Relaxed structures from a DFT study of Cu substituting for Al at the coincidence interface of RuAl(110) with Si-terminated 3C-SiC(111)

They can include metastable forms and reference structures, such as a clean host or a free molecule. Learned potentials proposed many of the starting structures, and made any amorphous part.

A periodic cell (Al77C80CuRu78Si80), relaxed in r2SCAN with the first 66 atoms held:
316
Lattice="-8.9482 8.4365 0 -5.9655 -12.6547 0 -0.5415 -0.1772 22.9711" pbc="T T T"
Si -8.289 -10.577 20.204
Si -5.266 -9.76 20.234
Si -10.53 -8.459 20.198
Si -4.512 -6.818 20.2
Si -12.781 -6.377 20.186
Si -9.772 -5.571 20.23
Si -6.78 -4.674 20.187
Si -14.988 -4.277 20.176
Si -3.815 -3.89 20.176
Si -11.979 -3.455 20.225
Si -9.026 -2.583 20.207
Si -6.049 -1.75 20.206
Si -3.044 -0.958 20.249
Si -11.249 -0.465 20.199
Si -8.294 0.38 20.213
Si -5.274 1.254 20.211
Si -10.504 2.497 20.154
Si -7.533 3.328 20.23
Si -9.776 5.386 20.202
Si -7.515 -7.658 20.253
C -7.003 -9.369 20.807
C -9.242 -7.257 20.842
C -3.278 -5.556 20.793
C -11.516 -5.171 20.834
C -8.513 -4.281 20.769
C -5.529 -3.414 20.829
C -2.553 -2.675 20.818
C -10.742 -2.168 20.755
C -12.961 -0.067 20.777
C -10.011 0.809 20.804
C -7.011 1.589 20.839
C -9.258 3.713 20.79
C -6.299 4.602 20.774
C -8.579 6.693 20.828
C -6.235 -6.356 20.936
C -13.73 -3.068 20.883
C -7.768 -1.312 20.882
C -4.812 -0.457 20.858
C -1.851 0.372 20.894
C -4.04 2.533 20.858
Ru -6.372 -0.106 22.499
Ru -6.388 -4.475 22.636
Ru -15.377 -4.432 22.608
Ru -3.488 -0.151 22.619
Ru -9.481 -8.559 22.699
Ru -6.478 -8.618 22.744
Ru -3.326 -4.41 22.695
Ru -9.369 -4.341 22.678
Ru -9.439 -0.077 22.74
Al -11.008 1.851 22.734
Al -10.937 -6.439 22.801
Ru -12.351 -4.352 22.76
Al -4.968 -2.362 22.795
Al -2.024 -2.256 22.817
Al -10.909 -2.214 22.808
Al -7.884 -2.237 22.832
Al -7.847 1.945 22.787
Ru -6.439 4.141 22.818
Al -7.944 6.161 22.79
Al -7.885 -10.7 22.891
Al -7.975 -6.51 22.857
Al -4.991 -6.472 22.894
Al -13.923 -2.303 22.874
Ru -12.575 -0.149 22.872
Al -4.851 2.02 22.853
Ru -9.382 3.953 22.886
Al -7.368 -4.178 1.832
Al -4.388 -4.199 1.839
Ru -5.878 -2.08 1.838
Ru -8.899 2.187 1.823
Ru -8.884 6.327 1.837
Ru -5.902 -10.539 1.912
Al -10.32 -8.404 1.907
Al -7.412 -8.403 1.866
Ru -11.857 -6.297 1.899
Ru -8.895 -6.263 1.892
Ru -5.915 -6.296 1.934
Al -13.358 -4.196 1.902
Al -10.399 -4.164 1.915
Ru -11.87 -2.053 1.891
Ru -8.867 -2.08 1.861
Ru -2.932 -2.058 1.866
Al -10.33 0.026 1.907
Al -7.373 0.033 1.863
Al -4.419 0.025 1.854
Al -1.396 0.007 1.89
Ru -11.865 2.111 1.909
Ru -5.877 2.133 1.857
Ru -2.894 2.104 1.907
Al -4.474 -8.414 1.989
Al -10.452 4.261 1.956
Al -7.35 4.255 1.991
Al -7.366 -10.528 4.035
Ru -8.861 -8.411 3.991
Ru -5.919 -8.408 4.03
Al -10.368 -6.292 4.014
Al -7.391 -6.287 4.024
Al -4.405 -6.3 4.046
Ru -14.843 -4.2 3.999
Ru -11.875 -4.188 4.002
Ru -8.867 -4.175 3.977
Ru -5.887 -4.177 3.967
Ru -2.941 -4.185 4.01
Al -13.356 -2.073 4.038
Al -10.377 -2.068 3.997
Al -7.378 -2.067 3.99
Al -4.396 -2.07 4.007
Al -1.422 -2.083 4.001
Ru -11.859 0.044 4.024
Ru -8.875 0.047 3.981
Ru -5.893 0.03 3.966
Ru -2.906 0.022 3.992
Al -10.371 2.147 4.021
Al -7.409 2.145 3.981
Al -4.403 2.134 4.007
Ru -8.901 4.248 4.006
Ru -5.878 4.245 4
Al -7.405 6.347 3.998
Al -10.366 -8.404 6.078
Al -7.372 -8.408 6.116
Al -4.41 -8.396 6.125
Ru -11.884 -6.284 6.105
Ru -8.858 -6.288 6.113
Al -13.37 -4.177 6.111
Al -10.363 -4.181 6.06
Al -7.372 -4.173 6.074
Al -4.403 -4.179 6.114
Ru -8.893 -2.066 6.097
Ru -5.877 -2.081 6.115
Al -10.373 0.049 6.109
Al -7.39 0.035 6.08
Al -4.393 0.028 6.077
Al -1.416 0.028 6.119
Ru -5.92 2.138 6.09
Ru -2.901 2.124 6.11
Ru -8.891 2.158 6.148
Al -10.387 4.252 6.128
Al -7.401 4.252 6.07
Ru -5.886 -10.513 6.169
Ru -5.892 -6.285 6.167
Ru -11.858 -2.06 6.15
Ru -2.892 -2.082 6.153
Ru -11.865 2.16 6.172
Ru -8.889 6.353 6.152
Ru -8.879 -4.184 8.147
Al -7.409 -2.07 8.132
Al -4.437 2.141 8.108
Al -7.392 -10.528 8.244
Ru -8.872 -8.412 8.165
Al -10.354 -6.296 8.152
Ru -14.847 -4.209 8.248
Ru -11.834 -4.177 8.171
Ru -5.888 -4.203 8.226
Al -10.376 -2.03 8.248
Ru -5.87 0.008 8.162
Ru -2.922 0.002 8.242
Ru -8.879 0.069 8.203
Al -7.366 2.149 8.244
Ru -8.867 4.279 8.235
Ru -5.93 4.278 8.156
Ru -5.891 -8.369 8.262
Al -7.4 -6.303 8.286
Ru -2.92 -4.19 8.268
Al -13.315 -2.054 8.283
Al -4.35 -2.114 8.268
Ru -11.871 0.107 8.255
Al -10.356 2.171 8.333
Al -7.398 6.393 8.289
Al -4.428 -6.268 8.368
Al -1.425 -2.078 8.353
Al -10.401 -8.391 10.099
Al -7.433 -8.492 10.197
Al -7.483 -4.206 10.187
Al -13.24 -4.109 10.19
Al -10.3 -4.063 10.2
Ru -5.971 -2.098 10.238
Al -10.387 0.098 10.249
Al -7.285 0.069 10.191
Al -10.283 4.237 10.221
Al -7.356 4.288 10.209
Al -4.419 -8.425 10.297
Ru -11.809 -6.285 10.348
Cu -4.495 -4.185 10.331
Ru -8.814 -2.036 10.308
Al -4.445 -0.096 10.278
Al -1.487 0.066 10.267
Ru -5.722 2.118 10.333
Ru -3.001 2.13 10.337
Ru -5.874 -10.534 10.364
Ru -9.056 -6.272 10.366
Ru -11.804 -2.043 10.459
Ru -8.757 2.1 10.528
Ru -11.94 2.229 10.646
Ru -2.876 -2.157 10.731
Ru -8.808 6.551 10.785
Ru -6.118 -6.338 10.859
Si -10.408 2.397 12.528
Si -8.301 -10.547 12.603
Si -5.363 -9.78 12.59
Si -4.509 -6.84 12.612
Si -12.744 -6.394 12.554
Si -9.76 -5.513 12.578
Si -15.013 -4.207 12.629
Si -3.895 -3.815 12.553
Si -12.003 -3.304 12.619
Si -9.05 -2.546 12.63
Si -6.078 -1.665 12.568
Si -11.32 -0.59 12.638
Si -5.356 1.319 12.624
Si -7.616 3.241 12.61
Si -10.57 -8.512 12.664
Si -7.575 -7.594 12.662
Si -6.803 -4.64 12.682
Si -3.118 -0.796 12.676
Si -8.338 0.474 12.655
Si -9.826 5.425 12.656
C -3.285 -5.52 13.121
C -6.284 -6.357 13.213
C -11.519 -5.072 13.195
C -2.619 -2.556 13.176
C -6.349 4.567 13.247
C -8.536 6.705 13.17
C -7.071 -9.29 13.291
C -9.314 -7.218 13.271
C -8.537 -4.249 13.288
C -5.572 -3.377 13.273
C -13.757 -3 13.308
C -7.798 -1.257 13.263
C -4.842 -0.398 13.276
C -13.044 -0.087 13.277
C -1.829 0.41 13.286
C -10.079 0.735 13.307
C -4.066 2.501 13.346
C -9.322 3.752 13.29
C -10.738 -2.179 13.408
C -7.063 1.643 13.382
Si -3.302 -5.543 15.091
Si -11.524 -5.099 15.123
Si -2.609 -2.564 15.135
Si -6.321 4.585 15.147
Si -8.546 6.696 15.13
Si -7.061 -9.307 15.175
Si -9.294 -7.215 15.173
Si -6.289 -6.375 15.155
Si -8.54 -4.253 15.171
Si -5.564 -3.397 15.153
Si -13.765 -2.995 15.177
Si -10.766 -2.162 15.233
Si -7.799 -1.284 15.164
Si -4.83 -0.426 15.165
Si -13.026 -0.064 15.162
Si -1.834 0.399 15.173
Si -10.047 0.771 15.176
Si -7.055 1.65 15.217
Si -4.064 2.5 15.209
Si -9.306 3.746 15.161
C -5.038 -5.109 15.729
C -1.338 -1.32 15.749
C -11.046 4.177 15.742
C -6.552 -11.004 15.799
C -8.78 -8.892 15.828
C -5.801 -8.059 15.794
C -11.036 -6.792 15.764
C -8.026 -5.956 15.775
C -13.27 -4.702 15.761
C -10.273 -3.867 15.82
C -7.289 -2.989 15.79
C -4.318 -2.133 15.774
C -12.516 -1.745 15.815
C -9.52 -0.895 15.83
C -6.548 -0.04 15.829
C -3.561 0.8 15.819
C -11.783 1.215 15.764
C -8.806 2.058 15.799
C -5.804 2.916 15.819
C -8.054 5.011 15.768
Si -5.043 -5.118 17.647
Si -6.547 -11.003 17.685
Si -8.779 -8.889 17.711
Si -5.792 -8.068 17.698
Si -11.03 -6.796 17.67
Si -8.026 -5.961 17.686
Si -13.262 -4.695 17.665
Si -10.272 -3.858 17.706
Si -7.287 -2.994 17.679
Si -4.312 -2.152 17.677
Si -12.506 -1.741 17.697
Si -1.334 -1.327 17.672
Si -9.521 -0.889 17.696
Si -6.545 -0.037 17.706
Si -3.561 0.8 17.703
Si -11.77 1.209 17.662
Si -8.786 2.055 17.681
Si -5.798 2.92 17.694
Si -11.035 4.167 17.653
Si -8.046 5.002 17.673
C -8.278 -10.596 18.323
C -5.287 -9.77 18.322
C -10.516 -8.474 18.302
C -7.511 -7.635 18.34
C -4.55 -6.798 18.299
C -12.775 -6.382 18.29
C -9.768 -5.554 18.319
C -6.771 -4.698 18.285
C -15.008 -4.27 18.289
C -3.815 -3.849 18.274
C -12.018 -3.446 18.313
C -9.009 -2.585 18.314
C -6.037 -1.734 18.319
C -3.065 -0.902 18.333
C -11.256 -0.473 18.291
C -8.277 0.368 18.323
C -5.286 1.229 18.326
C -10.525 2.474 18.27
C -7.534 3.308 18.311
C -9.781 5.419 18.286

A periodic cell (Al77C80CuRu78Si80), relaxed in r2SCAN with the first 66 atoms held:
316
Lattice="-8.9482 8.4365 0 -5.9655 -12.6547 0 -0.5415 -0.1772 22.9711" pbc="T T T"
Si -8.289 -10.577 20.204
Si -5.266 -9.76 20.234
Si -10.53 -8.459 20.198
Si -4.512 -6.818 20.2
Si -12.781 -6.377 20.186
Si -9.772 -5.571 20.23
Si -6.78 -4.674 20.187
Si -14.988 -4.277 20.176
Si -3.815 -3.89 20.176
Si -11.979 -3.455 20.225
Si -9.026 -2.583 20.207
Si -6.049 -1.75 20.206
Si -3.044 -0.958 20.249
Si -11.249 -0.465 20.199
Si -8.294 0.38 20.213
Si -5.274 1.254 20.211
Si -10.504 2.497 20.154
Si -7.533 3.328 20.23
Si -9.776 5.386 20.202
Si -7.515 -7.658 20.253
C -7.003 -9.369 20.807
C -9.242 -7.257 20.842
C -3.278 -5.556 20.793
C -11.516 -5.171 20.834
C -8.513 -4.281 20.769
C -5.529 -3.414 20.829
C -2.553 -2.675 20.818
C -10.742 -2.168 20.755
C -12.961 -0.067 20.777
C -10.011 0.809 20.804
C -7.011 1.589 20.839
C -9.258 3.713 20.79
C -6.299 4.602 20.774
C -8.579 6.693 20.828
C -6.235 -6.356 20.936
C -13.73 -3.068 20.883
C -7.768 -1.312 20.882
C -4.812 -0.457 20.858
C -1.851 0.372 20.894
C -4.04 2.533 20.858
Ru -6.372 -0.106 22.499
Ru -6.388 -4.475 22.636
Ru -15.377 -4.432 22.608
Ru -3.488 -0.151 22.619
Ru -9.481 -8.559 22.699
Ru -6.478 -8.618 22.744
Ru -3.326 -4.41 22.695
Ru -9.369 -4.341 22.678
Ru -9.439 -0.077 22.74
Al -11.008 1.851 22.734
Al -10.937 -6.439 22.801
Ru -12.351 -4.352 22.76
Al -4.968 -2.362 22.795
Al -2.024 -2.256 22.817
Al -10.909 -2.214 22.808
Al -7.884 -2.237 22.832
Al -7.847 1.945 22.787
Ru -6.439 4.141 22.818
Al -7.944 6.161 22.79
Al -7.885 -10.7 22.891
Al -7.975 -6.51 22.857
Al -4.991 -6.472 22.894
Al -13.923 -2.303 22.874
Ru -12.575 -0.149 22.872
Al -4.851 2.02 22.853
Ru -9.382 3.953 22.886
Al -7.371 -4.185 1.832
Al -4.39 -4.204 1.839
Ru -5.881 -2.087 1.837
Ru -8.901 2.179 1.823
Ru -8.887 6.321 1.839
Ru -5.906 -10.547 1.912
Al -10.321 -8.412 1.906
Al -7.418 -8.41 1.867
Ru -11.861 -6.304 1.899
Ru -8.9 -6.271 1.891
Ru -5.92 -6.304 1.932
Al -13.362 -4.202 1.903
Al -10.406 -4.171 1.913
Ru -11.874 -2.059 1.891
Ru -8.87 -2.087 1.86
Ru -2.934 -2.064 1.865
Al -10.332 0.019 1.906
Al -7.376 0.026 1.861
Al -4.422 0.019 1.854
Al -1.399 0.001 1.889
Ru -11.869 2.104 1.904
Ru -5.879 2.126 1.855
Ru -2.896 2.096 1.907
Al -4.48 -8.421 1.986
Al -7.353 4.247 1.988
Al -10.457 4.254 1.953
Al -7.378 -10.544 4.039
Ru -8.871 -8.427 3.997
Ru -5.929 -8.426 4.025
Al -10.379 -6.308 4.017
Al -7.403 -6.303 4.017
Al -4.412 -6.314 4.04
Ru -14.852 -4.217 4.002
Ru -11.882 -4.206 4.004
Ru -8.878 -4.189 3.97
Ru -5.892 -4.191 3.964
Ru -2.947 -4.198 4.008
Al -13.365 -2.091 4.035
Al -10.383 -2.082 3.996
Al -7.386 -2.08 3.985
Al -4.399 -2.083 4.006
Al -1.429 -2.098 4.005
Ru -11.868 0.027 4.018
Ru -8.881 0.035 3.978
Ru -5.9 0.019 3.962
Ru -2.911 0.009 3.991
Al -10.377 2.132 4.011
Al -7.412 2.132 3.977
Al -4.408 2.119 4.006
Ru -8.907 4.235 3.998
Ru -5.881 4.232 3.995
Al -7.41 6.335 4.001
Al -7.401 4.228 6.05
Al -10.391 -8.424 6.092
Al -7.39 -8.432 6.12
Al -4.423 -8.412 6.12
Ru -11.899 -6.309 6.116
Ru -8.876 -6.313 6.111
Ru -5.911 -6.314 6.149
Al -13.383 -4.195 6.112
Al -10.379 -4.202 6.057
Al -7.394 -4.196 6.056
Al -4.406 -4.204 6.119
Ru -11.872 -2.078 6.144
Ru -8.902 -2.088 6.093
Ru -5.89 -2.103 6.101
Al -10.38 0.028 6.101
Al -7.398 0.013 6.077
Al -4.405 0.005 6.07
Al -1.422 0.009 6.121
Ru -8.899 2.139 6.134
Ru -5.927 2.122 6.087
Ru -2.919 2.106 6.119
Al -10.385 4.234 6.122
Ru -5.899 -10.53 6.169
Ru -2.898 -2.098 6.16
Ru -11.865 2.142 6.154
Ru -8.893 6.331 6.157
Ru -8.901 -4.209 8.139
Al -7.408 -2.099 8.132
Al -4.466 2.129 8.124
Al -7.414 -10.547 8.249
Ru -8.902 -8.439 8.177
Al -10.367 -6.322 8.153
Ru -5.938 -4.251 8.196
Ru -11.849 -4.198 8.172
Al -10.397 -2.058 8.231
Al -4.395 -2.143 8.24
Ru -8.891 0.03 8.193
Ru -5.87 -0.014 8.155
Ru -2.94 -0.031 8.241
Ru -11.885 0.086 8.241
Al -7.383 2.108 8.231
Ru -8.835 4.244 8.211
Ru -5.996 4.27 8.191
Ru -5.91 -8.385 8.263
Al -7.43 -6.336 8.283
Al -4.422 -6.297 8.294
Ru -14.863 -4.216 8.255
Ru -2.89 -4.193 8.281
Al -13.328 -2.069 8.278
Al -10.359 2.145 8.315
Al -7.43 6.382 8.328
Al -1.407 -2.1 8.358
Al -10.454 -8.436 10.114
Al -7.459 -8.507 10.202
Al -7.531 -4.22 10.185
Al -4.51 -4.215 10.156
Al -13.235 -4.106 10.192
Al -10.323 -4.094 10.199
Al -7.291 0.006 10.184
Al -10.411 0.068 10.233
Al -10.193 4.21 10.224
Al -4.426 -8.428 10.286
Ru -11.82 -6.304 10.328
Ru -8.847 -2.062 10.283
Ru -5.981 -2.135 10.264
Al -4.456 -0.14 10.279
Al -1.507 0.05 10.262
Ru -5.789 2.08 10.328
Ru -3.024 2.091 10.346
Ru -5.884 -10.531 10.362
Ru -9.066 -6.315 10.38
Cu -7.417 4.229 10.37
Ru -11.814 -2.051 10.454
Ru -8.793 2.014 10.499
Ru -11.965 2.22 10.642
Ru -6.086 -6.296 10.823
Ru -8.806 6.62 10.824
Ru -2.881 -2.319 10.858
Si -10.396 2.4 12.521
Si -8.29 -10.539 12.6
Si -5.361 -9.768 12.584
Si -4.502 -6.827 12.606
Si -12.728 -6.383 12.555
Si -9.746 -5.503 12.584
Si -15.008 -4.216 12.635
Si -3.847 -3.782 12.649
Si -11.996 -3.296 12.618
Si -9.036 -2.534 12.62
Si -6.067 -1.65 12.577
Si -11.316 -0.584 12.639
Si -8.33 0.491 12.645
Si -5.352 1.337 12.616
Si -7.571 3.28 12.562
Si -10.55 -8.477 12.682
Si -7.581 -7.575 12.658
Si -6.782 -4.623 12.676
Si -3.118 -0.775 12.699
Si -9.807 5.432 12.662
C -3.271 -5.508 13.129
C -6.275 -6.347 13.203
C -11.508 -5.058 13.197
C -2.584 -2.52 13.214
C -8.517 6.706 13.186
C -7.067 -9.274 13.285
C -9.301 -7.197 13.298
C -8.518 -4.235 13.285
C -5.55 -3.366 13.288
C -13.756 -2.992 13.299
C -7.79 -1.241 13.265
C -4.838 -0.38 13.284
C -13.039 -0.075 13.274
C -1.818 0.422 13.29
C -10.074 0.742 13.304
C -4.057 2.517 13.335
C -9.298 3.754 13.267
C -6.323 4.588 13.258
C -10.729 -2.171 13.404
C -7.06 1.67 13.368
Si -3.293 -5.539 15.101
Si -11.516 -5.088 15.124
Si -9.291 3.75 15.147
Si -8.534 6.703 15.133
Si -7.057 -9.296 15.172
Si -9.286 -7.203 15.188
Si -6.282 -6.367 15.154
Si -8.53 -4.242 15.169
Si -5.556 -3.39 15.167
Si -13.761 -2.987 15.172
Si -2.592 -2.548 15.158
Si -10.758 -2.154 15.229
Si -7.793 -1.272 15.163
Si -4.824 -0.414 15.171
Si -13.021 -0.057 15.16
Si -1.826 0.408 15.178
Si -10.04 0.778 15.174
Si -7.049 1.664 15.207
Si -4.057 2.51 15.205
Si -6.308 4.597 15.15
C -5.031 -5.104 15.734
C -11.033 4.185 15.74
C -6.546 -10.993 15.798
C -8.774 -8.884 15.83
C -5.796 -8.052 15.793
C -11.029 -6.78 15.774
C -8.016 -5.945 15.78
C -13.263 -4.692 15.761
C -10.264 -3.858 15.819
C -7.281 -2.978 15.792
C -4.309 -2.123 15.78
C -12.51 -1.738 15.811
C -1.324 -1.307 15.76
C -9.514 -0.887 15.829
C -6.543 -0.028 15.827
C -3.554 0.81 15.82
C -11.776 1.219 15.766
C -8.799 2.065 15.794
C -5.796 2.924 15.818
C -8.045 5.015 15.768
Si -6.543 -10.997 17.685
Si -8.775 -8.884 17.712
Si -5.789 -8.063 17.698
Si -11.027 -6.79 17.674
Si -8.021 -5.955 17.688
Si -5.039 -5.114 17.651
Si -13.258 -4.689 17.665
Si -10.267 -3.853 17.705
Si -7.283 -2.988 17.681
Si -4.307 -2.146 17.682
Si -12.502 -1.737 17.695
Si -1.327 -1.32 17.679
Si -9.517 -0.884 17.695
Si -6.542 -0.03 17.705
Si -3.557 0.806 17.705
Si -11.766 1.212 17.663
Si -8.781 2.059 17.678
Si -5.794 2.925 17.692
Si -11.028 4.171 17.653
Si -8.041 5.005 17.672
C -8.274 -10.591 18.323
C -5.283 -9.766 18.321
C -10.513 -8.469 18.303
C -7.508 -7.63 18.341
C -4.546 -6.795 18.3
C -12.773 -6.377 18.291
C -9.764 -5.549 18.321
C -6.766 -4.692 18.287
C -15.003 -4.264 18.29
C -3.81 -3.845 18.273
C -12.013 -3.441 18.312
C -9.005 -2.58 18.314
C -6.034 -1.728 18.319
C -3.06 -0.896 18.335
C -11.252 -0.47 18.291
C -8.274 0.373 18.322
C -5.283 1.234 18.326
C -10.521 2.477 18.269
C -7.53 3.311 18.311
C -9.776 5.423 18.287
